First-principles data

r2SCAN+rVV10 gives tetragonal TiSnO3 (P4mm) a formation energy of -2.5 eV per atom.
rev-vdW-DF2 predicts that PdPt2RhSe4I2F2 (Pm) has a formation energy of -0.5 eV per atom.
r2SCAN meta-GGA gives Ag8Mn7PoF48 (P1, No. 1) a formation energy of -2.1 eV per atom.
r2SCAN meta-GGA predicts that Ti6GaC5Sb (P2_1/m, No. 11) has a formation energy of -0.9 eV per atom.
r2SCAN meta-GGA predicts that AgIrO3 (P-1, No. 2) has a formation energy of -0.6 eV per atom.
r2SCAN meta-GGA predicts that Y4N2SF2 (R-3m, No. 166) has a formation energy of -2.7 eV per atom.
r2SCAN+rVV10 predicts that Ag3TaSe4 (P-43m, No. 215) has a formation energy of -0.4 eV per atom.
r2SCAN meta-GGA predicts that MnV2Se3 (P-6m2, No. 187) has a formation energy of -1.0 eV per atom.
r2SCAN+D4 predicts that Sc3Bi2Br2 (R-3m, No. 166) has a formation energy of -1.2 eV per atom.
r2SCAN meta-GGA predicts that LiAlGeSiN4 (Pc) has a formation energy of -1.1 eV per atom.
r2SCAN+rVV10 gives Sr2Ca2Be3(SO4)F12 (P-4) a formation energy of -3.6 eV per atom.
r2SCAN+U predicts that Ni13MnO14 (P-1, No. 2) has a formation energy of -1.3 eV per atom.
r2SCAN meta-GGA gives Ba4PbO6 (R-3c, No. 167) a formation energy of -2.4 eV per atom.
r2SCAN+U predicts that CuAl2O4H (R-3m) has a formation energy of -2.5 eV per atom.
r2SCAN meta-GGA gives HfZr3O8 (P-1) a formation energy of -3.8 eV per atom.
r2SCAN+rVV10 gives ordered WSe0.5S1.5 (P-6m2, No. 187) a formation energy of -0.8 eV per atom.
r2SCAN+rVV10 predicts that Cs2CuP (Cmcm, No. 63) has a formation energy of -0.4 eV per atom.
r2SCAN meta-GGA gives GaNb5O12 (P-1, No. 2) a formation energy of -2.7 eV per atom.
HSE06 hybrid DFT predicts that CsScO2 (P6_3/mmc, No. 194) has a formation energy of -2.6 eV per atom.
r2SCANh gives Zn16ReP7N24 (P1) a formation energy of -0.4 eV per atom.
r2SCAN meta-GGA gives Li11Ti5O16 (P-1, No. 2) a formation energy of -2.8 eV per atom.
HSE06 hybrid DFT predicts that tetragonal scheelite BiVO4 has a formation energy of -1.9 eV per atom.
r2SCAN meta-GGA gives LiCu (Pm-3m) a formation energy of 0.1 eV per atom.
r2SCAN meta-GGA predicts that FeSn3 (Cmce, No. 64) has a formation energy of 0.2 eV per atom.
r2SCAN meta-GGA predicts that Pb2HfO6 (P2/c) has a formation energy of -1.9 eV per atom.
r2SCAN meta-GGA gives wurtzite AlP (P63mc) a formation energy of -0.7 eV per atom. In the lab, AlP (cubic, F-43m) shows a formation enthalpy of -164.4 kJ/mol (298 K).
DFT (PBEsol) gives MgPdCd2 (P4/mmm, No. 123) a formation energy of -0.3 eV per atom.
DFT (PBEsol) gives PtCuAl2 (Fm-3m, No. 225) a formation energy of -0.6 eV per atom.
r2SCAN+D4 gives AlMo3Si2ON8H3 (Cm, No. 8) a formation energy of -1.1 eV per atom.
r2SCAN meta-GGA predicts that Zr2CoAl3 (P6_3/mmc, No. 194) has a formation energy of -0.6 eV per atom.
r2SCAN+rVV10 gives Mg2SnSe4 (Cmmm, No. 65) a formation energy of -1.0 eV per atom.
r2SCAN+rVV10 predicts that rock-salt SnS (Fm-3m, No. 225) has a formation energy of -0.4 eV per atom. When SnS (Pnma) is measured, the formation enthalpy is -100 kJ/mol (298 K).